DFT results

DFT (PBEsol) run on Cd2Si3GeO10 in P-1 finished: bulk modulus B = 152 GPa
DFT (PBEsol) run on MgPt2Al in P4/mmm finished: bulk modulus B = 174 GPa